Task: estimate the r2SCAN+rVV10 result for SbAs2Se6 (space group C2/c).
Answer: C44 20.5 GPa, C55 20.5 GPa, C66 18.7 GPa, C15 12.1 GPa, C25 12.0 GPa and C35 6.6 GPa

Q: What does r2SCAN give for NbZnGa (space group Amm2)?
A: The Nb 4d contribution to N(EF) in states per eV per Nb atom is 0.51, the Zn 3d contribution to N(EF) in states per eV per Zn atom is 0.011, the Ga 4s contribution to N(EF) in states per eV per Ga atom is 0.007 and the Ga 4p contribution to N(EF) in states per eV per Ga atom is 0.091.

Task: estimate the r2SCAN result for Rh5BeGa4 (space group P4/mmm, no. 123).
Answer: N(EF) 0.20 per eV per atom

Q: What does r2SCAN+U+rVV10 give for Ti2Te2O5F5 (space group P2_1/m, no. 11)?
A: The hole mass 11° off [10−1] is 5.2 mₑ and the hole mass 4° off [101] is 6.5 mₑ.

Q: What does r2SCAN give for Cu12Mo3O16(SO4)5 (space group Pm, no. 6)?
A: The electron effective mass mn* (density of states) is 3.3 mₑ, the CB effective density of states at 300 K is 1.5e+20 cm⁻³, the E(next same-spin CB) − E(lowest CB) is 0.49 eV, the energy offset to the CBM of the other spin channel is 0.61 eV, the valence-band hole effective mass is 3.7 mₑ and the density-of-states mass md* for holes is 4.4 mₑ.

Task: estimate the r2SCAN result for La2NiPdSb2 (space group P-6m2, no. 187).
Answer: CIELAB lightness L* 71, CIE a* 5, b* (CIELAB color) 2 and colour coordinate C* (CIELAB) 6

Q: What does r2SCAN give for YPtAl3 (space group Pnma)?
A: The volume per atom is 18.9 Å^3/atom.

Task: estimate the r2SCAN shifted to the HSE06 gap result for calcium orthovanadate (space group R-3m, no. 166).
Answer: refractive index extrapolated to infinite wavelength 1.99, clamped-ion dielectric permittivity ε(∞) 3.96, real refractive index (589 nm) 2.04, long-wavelength refractive-index anisotropy 0.032, birefringence (λ = 589 nm) 0.033 and Abbe value 30
Experiment gives Ca3V2O8 (R3c) a refractive index of 1.89 (single crystal, about 2% Nd).

Q: What does r2SCAN give for YAg2Zn3 (space group P6/mmm)?
A: The spectral position of the reflectivity minimum is 470 nm and the reflectance at the local minimum of the reflection spectrum is 40 %.

Task: estimate the r2SCAN result for Ba4Hg3Tl (space group I4/mmm, no. 139).
Answer: ħω_p (intraband, unscreened) 3.86 eV, energy of the lowest-lying plasmon 6.21 eV, negative of the ratio of the real to the imaginary part of the permittivity at 633 nm 0.77, αs (opaque sample) 33 %, visible transmittance T_vis at a film thickness of 10 nm 39 % and hyperbolic bandwidth 0.00 eV

Q: What does r2SCAN+U give for Cu3Fe2(SeO3)6 (space group P2_1/c, no. 14)?
A: The E above hull is 6 meV per atom and the D_calc is 4.53 g/cm³.

Q: What does r2SCAN give for K3AgH4 (space group Imm2, no. 44)?
A: The nearest-neighbour bond length d(Ag–H) is 1.77 Å and the nearest-neighbour bond length d(K–H) is 2.48 Å.